Calculated properties

Calculations on the band of the O-H stretch of weakly hydrogen-bonded OH bonded to Si (the higher in wavenumber of 2 such; 2 modes per cell) at the reacting site before the step O-H* + SiMe3(NC4H8) → O-SiMe2(NC4H8)* + CH4 on Q³ α-cristobalite SiO₂(101) surface (4.9 SiOH nm⁻²) (1.6 nm² cell) with rev-vdW-DF2 (remark: such values missed their lab check in r2SCAN+rVV10) yield an intensity-weighted centroid of the harmonic frequencies of 3622 cm⁻¹.
With rev-vdW-DF2, we obtain for the band of the bend of SiH bonded to Ge and two Si (4 modes per cell) at the reacting site after the step Si2H6(g) → Si2H5* + H* (at two bonded surface atoms (bare Si and bare Ge)) on Si(110) covered with hydrogen except at the reacting site (1.3 nm² cell) (remark: the product may have lower forms) an intensity-weighted centroid of the harmonic frequencies of 606 cm⁻¹.